| formula | symmetry | system | method | remark | substitution energy [eV] |
|---|---|---|---|---|---|
| double perovskite strontium nickel tungstate | I4/m, no. 87 | iron-on-nickel substitution, on 1 of 4 sublattice sites | r²SCAN | - | 0.73 |
| In₃Ag₃Ni₄ | P3̄m1, no. 164 | lead-on-indium substitution (11-fold site), on 1 of 9 sublattice sites | LDA | doubtful: it includes the strain energy of another functional's geometry | 0.43 |
| ilmenite-type VCuO₃ | R3̄, no. 148 | strontium-on-vanadium substitution, on 1 of 8 sublattice sites | rMS-RPBEl | doubtful: it includes the strain energy of another functional's geometry | 1.61 |
| thortveitite-type lutetium pyrosilicate | - | nickel-on-silicon substitution, on 1 of 6 sublattice sites | r²SCAN | - | 8.86 |
| TaNbP2 | C2 | Hf substituting for Ta (site 2 of 2), 1 in 9 | SCAN | doubtful: it includes the strain energy of another functional's geometry | -0.51 |
| GaInAsSb | P4̄m2, no. 115 | phosphorus-on-arsenic substitution (next to 4 Ga), on 1 of 8 sublattice sites | PET-OMAD-S (machine-learned potential) | - | 0.05 |
| thortveitite (scandium disilicate) | C2/m, no. 12 | titanium-on-silicon substitution, on 1 of 8 sublattice sites | GGA-PBEsol | - | -0.35 |
| ScInN2 | Pmma | O substituting for N (next to 5 In and 1 Sc), 1 in 16 | HSE | - | -1.92 |
| famatinite-type Cu₃AsSe₄ | - | iodine-on-selenium substitution, on 1 of 16 sublattice sites | SOGGA11 | doubtful: it includes the strain energy of another functional's geometry | 0.47 |
| NbTa₄CN₄ | P3m1, no. 156 | molybdenum-on-niobium substitution, on 1 of 4 sublattice sites | LDA | doubtful: it includes the strain energy of another functional's geometry | 0.23 |
| zinc diarsenide (ZnAs₂) | P2₁/c, no. 14 | antimony-on-zinc substitution (site 2 of 2), on 1 of 8 sublattice sites | HSE | doubtful: it includes the strain energy of another functional's geometry | 2.39 |
| LaMg₂ | P6₃/mmc, no. 194 | aluminum-on-magnesium substitution (site 1 of 2), on 1 of 24 sublattice sites | GGA-PBEsol | - | -0.44 |
| PtSSe | - | tellurium-on-selenium substitution (site 2 of 3) in a sheet, on 1 of 9 sublattice sites | SevenNet-0 (machine-learned potential) | - | -0.11 |
| Ni3Sn-type InTi₃ | - | lead-on-indium substitution, on 1 of 6 sublattice sites | r²SCAN | - | 0.20 |
| β1-AlCu₃ | Fm3̄m, no. 225 | lead-on-aluminum substitution, on 1 of 8 sublattice sites | SG4 | doubtful: it includes the strain energy of another functional's geometry | 2.02 |
| Bi₂Sr₂O₂Se₃ | C2/m, no. 12 | sulfur-on-selenium substitution (10-fold site), on 1 of 9 sublattice sites | r²SCAN | - | -0.15 |
| ZrTeS₄ | - | antimony-on-tellurium substitution in a sheet, on 1 of 6 sublattice sites | r²SCAN | doubtful | -0.67 |
| Cu₄AgCa₂As₃ | C222, no. 21 | silicon-on-arsenic substitution (4-fold site), on 1 of 9 sublattice sites | optPBE-vdW | doubtful: it includes the strain energy of another functional's geometry | 0.45 |
| SnFe₂Ta | Fm3̄m, no. 225 | gallium-on-tin substitution, on 1 of 8 sublattice sites | r²SCAN | not the ground state | -0.42 |
| MoCu₂Se₄ | I4̄2m, no. 121 | vanadium-on-molybdenum substitution, on 1 of 5 sublattice sites | HSE | doubtful: it includes the strain energy of another functional's geometry | -0.27 |
| CuRh₂Ge | Fm3̄m, no. 225 | iridium-on-rhodium substitution, on 1 of 16 sublattice sites | r2SCAN+rVV10 | - | 0.60 |
| Ta6W5Al | C2/m | Re substituting for W (site 3 of 3), 1 in 10 | r²SCAN | - | -0.87 |
| Ir7Ni | Fm-3m | Zn substituting for Ni, 1 in 4 | GGA-PBEsol | - | -0.41 |
| Pd₂PtSrAs | C2/m, no. 12 | magnesium-on-strontium substitution, on 1 of 6 sublattice sites | BEEF-vdW | doubtful: it includes the strain energy of another functional's geometry | 1.67 |